First-principles data

Within HSE06, monoclinic Pd₅Sn (space group No. 12) (+3% biaxial strain in the (010) plane, other dimensions held) is found to have a calculated band gap of 0.0 eV.
Within r2SCAN, rhombohedral BiInTe₂ (space group No. 166) is found to have a calculated band gap of 0.0 eV.